Computed values

Q: What does LAK on r²SCAN geometries give for an In atom (bonded to 5 O at 2.05 to 2.28 Å) in non-crystalline In–Ga–Zn oxide with [In]:[Ga]:[Zn] = 1:2:1 (quenched sample no. 5, free of defects) (remark: such values missed their lab check, which had only other elements; a learned potential made the glass)?
A: The ¹¹⁵In quadrupolar coupling constant C_Q is 92 MHz.

Q: What does DFT (r2SCAN) give for an O atom (bonded to 2 In and 1 Zn; to 2 In and 2 Zn without the defect; 2.19 Å from the defect) at an O vacancy (charge +2; the missing O was bonded to 2 In and 2 Zn; nearest metals In at 2.4 Å, In at 2.5 Å, Zn at 2.5 Å, Zn at 2.9 Å and Zn at 2.9 Å) in a-In-Zn-O (cation ratio In:Zn = 1:3) (remark: such values missed their lab check; a learned potential made the glass)?
A: The ¹⁷O C_Q is 4.85 MHz and the quadrupole asymmetry parameter η is 0.19.

Task: estimate the optB88-vdW//rev-vdW-DF2 result for the reaction Rh(EtCp)(cod)* → Rh(EtCp)* + cod* on Rh(211) precovered with 1.1 (EtCp) per nm² (1.78 nm² cell, cod: 1,5-cyclooctadiene) (remark: the same calculation in rev-vdW-DF2 missed its lab check on clean surfaces' barriers; the clean surface was searched harder than the layer; DFT didn't follow the whole path; the clean surface's value is doubtful).
Answer: ΔE_a,app (covered − clean), with gas-phase reference states 0.25 eV

Q: What does LAK on r²SCAN geometries give for an O atom (bonded to 2 In, 1 Ga and 1 Zn; 2.86 Å from the defect) at an O vacancy (charge 0; the missing O was bonded to 1 In and 2 Ga; nearest metals Ga at 1.1 Å, Ga at 1.7 Å, In at 2.6 Å, In at 3.0 Å and Zn at 3.3 Å) in non-crystalline In–Ga–Zn oxide with [In]:[Ga]:[Zn] = 2:1:1 (remark: such values missed their lab check; a learned potential made the glass; the sign means little, as η is near 1)?
A: The ¹⁷O C_Q is -1.40 MHz.

Task: estimate the hybrid DFT (HSE06) result for the Al-Na pair (Al_{Si}–Na_{i}) in alpha-quartz SiO2 (charge-state-specific ground-state geometry) (remark: the supercell may bias an open shell's anisotropy; not checked against measurements).
Answer: lowest principal value of the elastic dipole tensor for q = +1, E_F = E_VBM (positive = expansive) -1.7 eV, P_2 (principal elastic dipole components ordered P_1 ≤ P_2 ≤ P_3, positive = expansive), q = +1, E_F = E_VBM 4.2 eV and maximum eigenvalue of the elastic dipole tensor P_ij for q = +1 and E_F = E_VBM (positive = expansive) 11.9 eV

Task: estimate the hybrid DFT (HSE06) result for a substitutional Mo atom (Mo_{Ge}) in Ge (charge-state-specific ground-state geometry) (remark: the spin is unsure).
Answer: defect relaxation volume in charge state -1 at E_F = E_VBM 4.1 Å³, charge-state -1 relaxation volume, Fermi level pinned to the conduction band edge -4.0 Å³, minimum dE_f/dε over defect orientations for biaxial tensile strain in the (001) plane, q = -1, E_F at the VBM -32 meV/%, biaxial strain coefficient of the defect formation energy ((001) plane, tensile positive), highest value over all orientations, charge state -1, Fermi energy at the valence-band edge -9 meV/%, lowest slope of formation energy vs. tensile strain among defect orientations, uniaxial stress along [110], charge -1, Fermi level at the valence band maximum -16 meV/% and formation energy change per unit tensile strain under [110] uniaxial stress, highest value over orientations, q = -1, E_F at the valence band maximum -4 meV/%

Task: estimate the PBE0-D3(BJ)//ωB97X-D3(BJ) result for the gas-phase abstraction MoCp2Cl2 + SiCl3 → MoCp2Cl + SiCl4 (remark: the same calculation in ωB97M-V missed its lab check on transition metals' reaction enthalpies).
Answer: heat of reaction ΔH at 298 K -163.2 kJ mol⁻¹

Q: What does r²SCAN+rVV10 give for Ar at an interstitial site (Ar_{i}) in In3AlAs4 [P-43m] (alloy with an ordered atomic arrangement)?
A: The Q_Bader(Ar), q = +2 is -0.08 e and the Q_Bader(Ar), q = 0 is -0.17 e.

Task: estimate the rev-vdW-DF2 result for an ordered monolayer of the thiol C6HF5S (R-SH → RS* + ½ H2, R = pentafluorophenyl) on bare Ru(0001) substrate (3.97 molecules/nm², 2 per cell) (remark: this kind of calculation missed its lab check; such tilts were far too large).
Answer: average tail tilt angle from the surface normal 2 degrees

Task: estimate the LAK on r²SCAN geometries result for an O atom (bonded to 2 Ga and 1 Zn; 4.00 Å from the defect) at an O vacancy holding one H (charge +1; as H on metal; the missing O was bonded to 1 Ga and 3 Zn; nearest metals Zn at 2.0 Å, Zn at 2.0 Å, Ga at 2.1 Å, Zn at 2.1 Å and Ga at 3.2 Å) in amorphous Ga-Zn oxide (Ga:Zn = 1:1) (remark: such values missed their lab check; a learned potential made the glass).
Answer: ¹⁷O C_Q 5.70 MHz

Q: What does r²SCAN on r²SCAN+rVV10 geometries give for a C atom (in C3NiO3; bonded to O and Ni) of the adsorbed product of the step Ni(CO)4 → Ni(CO)3* + CO* on bare Pt(111) (coverage 0.94 per nm²) (remark: the program warned about the relaxation's electronic state; the product may have lower forms)?
A: The ground-state Bader charge of C is 1.06 e, the q_Bader(C) with the core hole (hole charge included) is 0.42 e and the adsorbate's uptake of Bader electrons in response to core ionisation (overstates the charge transfer) is 0.96.

Q: What does hybrid DFT (HSE06) give for the Mn-vacancy pair (Mn_{Ga}–Vac_{Ga}) in GaN (charge +2, spin 5/2, about Cs symmetry, nucleus: N with 3 Ga at 1.93 to 1.94 Å, 5.13 Å from the atom with the most spin) (remark: a state with opposed spins is lower; the ground state is unsure)?
A: The nitrogen-14 hyperfine interaction tensor eigenvalue closest to zero is -1.03 MHz, the nitrogen-14 hyperfine interaction tensor eigenvalue with the middle absolute value is -1.09 MHz, the principal ¹⁴N hyperfine coupling constant of largest magnitude is 22.4 MHz and the core-polarization contribution to the ¹⁴N isotropic hyperfine coupling constant is -7.98 MHz.

Task: estimate the r²SCAN-D4/SMD//B3LYP-D4 with no outer waters and a literature proton hydration energy result for the aqueous reduction [Cu(C4H2O4)(H2O)3] + e⁻ → [Cu(C4H2O4)(H2O)2]⁻ + H2O (ligand, in any protonation state: maleate) (remark: the same calculation in ωB97M-V/SMD missed its lab check; the method's mean absolute error on like measurements is 0.26 V).
Answer: standard electrode potential relative to the standard hydrogen electrode (SHE) -0.23 V

Task: estimate the DFT (r2SCAN) result for vacancy-mediated Sb diffusion in CoSi2 [Fm-3m] (Si-site substitutional–vacancy pair, vacancy also on the Si site).
Answer: net atomic charge of Sb from Bader analysis, lowest-energy state 0.30 e, magnetic moment of Sb in the lowest-energy state 0 μ_B, defect relaxation volume in the ground state 5.4 Å³, closest Sb-Co contact in the lowest-energy structure 2.38 angstrom and closest Sb-Si contact in the lowest-energy structure 2.75 angstrom

Task: estimate the r²SCAN+rVV10 on r²SCAN geometries result for interstitial Rh in a-SiCN:H with 21 at.% H (total cell charge 0, mean over cells of the lowest-energy site) (remark: not checked against measurements; the glass is a bond-switching model; the guest binds to a flaw of the glass in some cells; the glass settled further in some cells).
Answer: formation energy in the Rh-rich limit (bulk Rh reference) 0.38 eV and solution energy (atomic Rh reference) -5.41 eV

Task: estimate the HSE06 + one-dimensional multiphonon theory result for Au on In's site in bixbyite In2O3 [Ia-3] (on the In site with 6 O neighbours at a mean 2.18 Å, net spin 0 μB at charge +2 and 1 μB at charge +1) (remark: one charge is never the lowest (negative U); the carrier changes its orbital on the way; the host also self-traps holes; other routes probably dominate; the repulsion is overstated; such values missed their lab check badly, and real capture can be far faster).
Answer: direct nonradiative multiphonon hole capture cross section at T = 300 K, initial charge state +1 1.4e-21 cm², direct nonradiative multiphonon hole capture cross section at T = 150 K, initial charge state +1 3.2e-23 cm², direct nonradiative multiphonon hole capture cross section at T = 450 K, initial charge state +1 7.4e-21 cm², direct multiphonon hole capture coefficient at 300 K for the defect in charge state +1 7.1e-15 cm³/s and apparent activation energy E_σ for hole capture at charge +1, from the cross-section near 300 K 0.12 eV